According to r2SCAN, an O atom (bonded to 1 In and 3 Zn; 2.79 Å from the defect) at an O vacancy holding one H (charge +1; as H on metal; the missing O was bonded to 1 In and 3 Zn; nearest metals Zn at 1.9 Å, Zn at 2.0 Å, In at 2.4 Å, Zn at 2.8 Å and Zn at 3.1 Å) in a-In-Zn-O (cation ratio In:Zn = 1:5) (remark: not checked against measurements; a learned potential made the glass; without the cell's charged background, about 0.2 eV higher per unit of positive charge; with the core hole its sign may differ) has an initial-state O 1s core-level binding energy shift relative to the O average in the defect-free film of 0.14 eV and a change in the atom's initial-state O 1s binding energy on introducing the defect of 0.25 eV. At the r2SCAN level, an O atom (bonded to 2 In and 2 Zn; 3.09 Å from the defect) at interstitial H (charge -1; as a hydroxyl; nearest metals Zn at 2.3 Å, In at 2.6 Å, Ga at 2.7 Å, In at 2.8 Å and Ga at 2.8 Å) in amorphous 1:1:4 indium-gallium-zinc oxide (remark: not checked against measurements; a learned potential made the glass; it may ionize in a larger cell; metals trap two of the electrons, and in HSE06 such forms are almost never as stable as charge +1; without the cell's charged background, about 0.2 eV higher per unit of positive charge; with the core hole its sign may differ) shows an initial-state O 1s core-level binding energy shift relative to the O average in the defect-free film of 0.56 eV and a change in the atom's initial-state O 1s binding energy on introducing the defect of 0.11 eV. At the r2SCAN level, an O atom (bonded to 1 In, 1 Ga and 2 Zn; 3.20 Å from the defect) at an O vacancy holding two H (charge 0; as two H on metals; the missing O was bonded to 3 In and 1 Ga; nearest metals Ga at 1.7 Å, In at 2.1 Å, In at 2.3 Å, In at 2.6 Å and Zn at 3.4 Å) in amorphous InGaZnO4 (remark: not checked against measurements; a learned potential made the glass; with the core hole its sign may differ) shows an initial-state O 1s core-level binding energy shift relative to the O average in the defect-free film of 0.19 eV and a change in the atom's initial-state O 1s binding energy on introducing the defect of 0.16 eV. At the r2SCAN level, an O atom (bonded to 4 In; 3.34 Å from the defect) at interstitial H (charge -1; as H on metal; nearest metals In at 1.7 Å, In at 2.1 Å, In at 3.1 Å, Ga at 3.2 Å and Ga at 3.4 Å) in amorphous In-Ga-Zn oxide (In:Ga:Zn = 4:1:1) (remark: not checked against measurements; a learned potential made the glass; usually not the lowest form at this charge; without the cell's charged background, about 0.2 eV higher per unit of positive charge; with the core hole its sign may differ) shows an initial-state O 1s core-level binding energy shift relative to the O average in the defect-free film of 0.25 eV and a change in the atom's initial-state O 1s binding energy on introducing the defect of -0.12 eV.